Computed values

formula & case & method & remark & energy of the transition state less that on the clean surface, both relative to the gas [eV] \\
\hline
SiH$_4$(ads) → SiH$_3$(ads) + H(ads) on Mo(110) at a F precoverage of 7.1 nm⁻² & slab area 1.12 × 10⁻¹⁴ cm² per cell & r2SCAN+rVV10//rev-vdW-DF2 & the same calculation in rev-vdW-DF2 missed its lab check on clean surfaces' barriers; the layer rearranges into a higher form than its reference, and a lower one may exist; the clean surface's value is doubtful & 0.29 \\
the reaction (CH3)2NNH2* → CH3N(CH2)NH2* + H* on Ru(0001) precovered with 1.9 (EtCp) per nm² & 1.59 nm² cell & rev-vdW-DF2 & this method missed its lab check on clean surfaces' barriers; the clean surface's cell may differ in width & 0.84 \\
reaction Ir(acac)(CO)2* + O* → Ir(CH3C(O)CC(CH3)O)(CO)2* + OH* on Ir(111) precovered with 7.4 O per nm² & 1.61 nm² cell, acac: acetylacetonate & r2SCAN+rVV10//rev-vdW-DF2 & the same calculation in rev-vdW-DF2 missed its lab check on clean surfaces' barriers; the clean surface's cell may differ in width & 2.26 \\
reaction of adsorbed Rh(CH$_2$CHCH$_2$)$_3$ with adsorbed O to give adsorbed Rh(CH$_2$CHCH$_2$)$_2$(CH$_2$CHCH) and adsorbed OH on Rh(111) pre-covered with 10.2 O atoms per nm² & slab area 1.57 × 10⁻¹⁴ cm² per cell & optB88-vdW//rev-vdW-DF2 & the same calculation in rev-vdW-DF2 missed its lab check on clean surfaces' barriers; the clean surface's cell may differ in width; it binds differently on the clean surface & 1.66 \\